DFT results

1. gaseous AsMe2(SiH3): PBE0-D3(BJ) As-C bond distance, center to ligand 1.974 angstrom, As-Si bond distance, center to ligand 2.357 angstrom, central As atomic charge from intrinsic atomic orbitals 0.29 e, central-atom As charge from Bader charge analysis 0.18 e
2. gaseous AsPhCl2, name: dichloro(phenyl)arsine: ωB97X-D3(BJ) As–C distance (center to ligand) 1.931 angstrom, As–Cl distance (center to ligand) 2.174 angstrom, ∠C–As–Cl 98 degrees, angle Cl-As-Cl 98 degrees
3. gaseous As(CF3)2⁻, singlet, anion of: bis(trifluoromethyl)arsenic: ωB97X-D3(BJ) As–C distance (center to ligand) 1.991 angstrom, angle C-As-C 94 degrees
4. gaseous As(iPr)Cl2⁻, doublet, anion of: dichloro(isopropyl)arsine: ωB97X-D3(BJ) As–C distance (center to ligand) 1.989 angstrom, center-to-ligand d_min(As–Cl) 2.465 angstrom, largest As–Cl separation between centre and ligand 2.494 angstrom, θ_min(C–As–Cl) 88 degrees, largest C–As–Cl bond angle 91 degrees, angle Cl-As-Cl 164 degrees